Crystal & Symmetry & Case & Theory & Remark & Result & measured \\
\hline
tetragonal Ba2 Sc1 Sr1 & P4mm, tetragonal & - & optB88-vdW & doubtful & average Fermi velocity 1.986 10⁵ m/s & - \\
GaGe & P4/nmm & - & HSE12s & doubtful & average Fermi velocity 12.27 10⁵ m/s & - \\
cubic Ge1 Sb1 & Fm$\bar{3}$m, cubic & - & HSE & doubtful & average Fermi velocity 15.11 10⁵ m/s & - \\
LaY2Sn & P4/mmm & - & HSE & doubtful & average Fermi velocity 3.240 10⁵ m/s & - \\
orthorhombic Al1 Ru1 W2 & Cmmm, orthorhombic & - & HSE & doubtful & average Fermi velocity 4.495 10⁵ m/s & - \\
AuSn2In & P4/mmm & - & r²SCAN & doubtful & average Fermi velocity 12.05 10⁵ m/s & - \\
Ti3Au & I4/mmm & on the lattice of Ti3Cu & rev-vdW-DF2 & doubtful & average Fermi velocity 1.942 10⁵ m/s & - \\
TiTaIn2 & P4/mmm & - & HSE & doubtful & average Fermi velocity 5.821 10⁵ m/s & - \\
AuPb & P21/m & - & WC & doubtful & average Fermi velocity 9.545 10⁵ m/s & - \\
ZrInZn2 & P4/mmm & - & r²SCAN-L & doubtful & average Fermi velocity 6.020 10⁵ m/s & - \\
tetragonal Cu1 Ga2 Ru1 & P4/mmm, tetragonal & - & HSE & doubtful & average Fermi velocity 8.875 10⁵ m/s & - \\
cubic V & Im$\bar{3}$m, cubic & +0.75% uniaxial strain along [111] & DFT-LDA & - & average Fermi velocity 3.947 10⁵ m/s; direction-averaged Drude plasma frequency 8.285 eV; ħω_p,ab 8.278 eV; c-axis Drude plasma frequency 8.299 eV; product of resistivity and electron mean free path, averaged over directions 3.410 10⁻¹⁶ Ω m²; ρ$_{0λ}$ within the basal plane 3.422 10⁻¹⁶ Ω m² & unstrained V (Im-3m): plasma energy 5.2 eV, plasma energy 4.92 eV (from infrared Drude fit, optical) \\
tetragonal Rh1 Ti2 & I4/mmm, tetragonal & -3.6% biaxial strain in the (001) plane & SG4 & - & average Fermi velocity 4.592 10⁵ m/s; E(ε) − E(0) 38.29 meV atom⁻¹; direction-averaged in-plane stress σ$_{ip}$ (positive for tension) -10.85 GPa & - \\
tetragonal In2 Pb1 Sn1 & I$\bar{4}$m2, tetragonal & -2% uniaxial strain along [010] & r²SCAN & doubtful & average Fermi velocity 10.07 10⁵ m/s & - \\
tetragonal Sc2 Zn1 Zr1 & P4/mmm, tetragonal & - & GGA-PBEsol & - & average Fermi velocity 2.376 10⁵ m/s; VRH shear modulus G 41.52 GPa; polycrystalline Young's modulus (Hill) 105.7 GPa; direction-averaged Drude plasma frequency 3.394 eV; ħω_p,ab 3.585 eV; c-axis Drude plasma frequency 2.975 eV & - \\
tetragonal Cu2 Hf1 Zn1 & P4/mmm, tetragonal & - & r²SCAN+SOC & doubtful & average Fermi velocity 4.145 10⁵ m/s & - \\
tetragonal Ca1 Cu2 Zr1 & P4/mmm, tetragonal & on the lattice of CaZrIr2 & r²SCAN & doubtful & average Fermi velocity 3.404 10⁵ m/s; c-axis Drude plasma frequency 2.557 eV; ρ$_{0λ}$ along c 26.81 10⁻¹⁶ Ω m² & - \\
Cu3Au-type Pt$_{3}$Cd & - & on the lattice of Pt3Ag & DFT-LDA & doubtful & average Fermi velocity 4.034 10⁵ m/s & - \\
tetragonal Ir3 Li1 & P4/mmm, tetragonal & - & GGA-PBEsol & - & average Fermi velocity 4.893 10⁵ m/s; VRH shear modulus G 95.14 GPa; polycrystalline Young's modulus (Hill) 226.2 GPa; C$_{11}$ 512.6 GPa; C$_{12}$ 74.06 GPa; C$_{13}$ 106.8 GPa & - \\
rhombohedral Ba1 Cu1 & R$\bar{3}$m, rhombohedral & - & vdW-DF2 & doubtful & average Fermi velocity 4.155 10⁵ m/s & - \\
cubic Ni1 Pt1 & Pm$\bar{3}$m, cubic & - & GGA-PBEsol & doubtful & average Fermi velocity 2.898 10⁵ m/s & - \\
tetragonal Hf2 Hg1 Ti1 & P4/mmm, tetragonal & - & WC & - & average Fermi velocity 2.845 10⁵ m/s & - \\
tetragonal Pd2 Pt1 Sn1 & P4/mmm, tetragonal & -3% biaxial strain in the (001) plane & HISS & - & average Fermi velocity 3.467 10⁵ m/s; E(ε) − E(0) 27.24 meV atom⁻¹; direction-averaged in-plane stress σ$_{ip}$ (positive for tension) -9.888 GPa & - \\
tetragonal Au2 Cu1 Hf1 & P4/mmm, tetragonal & on the lattice of TaAu2Cu & AM05 & doubtful & average Fermi velocity 6.432 10⁵ m/s & - \\
NbZn & P21/m & on the lattice of MoZn & r²SCAN+rVV10 & doubtful & average Fermi velocity 3.717 10⁵ m/s & - \\
FeSi & Pm-3m & +1% biaxial strain in the (001) plane & DFT-LDA & doubtful & average Fermi velocity 1.755 10⁵ m/s & - \\
tetragonal Al1 Si2 & P4/mmm, tetragonal & on the lattice of Ga2Al & AM05 & doubtful & average Fermi velocity 10.94 10⁵ m/s & - \\
Ti2SiGe & P2/m & - & r²SCAN & doubtful & average Fermi velocity 3.634 10⁵ m/s & - \\
tetragonal La2 Ru1 Se1 & P4/mmm, tetragonal & - & r²SCAN & doubtful & average Fermi velocity 3.240 10⁵ m/s & - \\
rhombohedral Ba2 Cu1 Ir1 & R3m, rhombohedral & - & DFT-LDA & doubtful & average Fermi velocity 2.971 10⁵ m/s & - \\
BaIrNiCu & R3m & +0.8% biaxial strain in the (0001) plane & mBEEF & doubtful & average Fermi velocity 2.579 10⁵ m/s & - \\
Zn2PtAg & P4/mmm & - & GGA-PBEsol & doubtful & average Fermi velocity 9.700 10⁵ m/s & - \\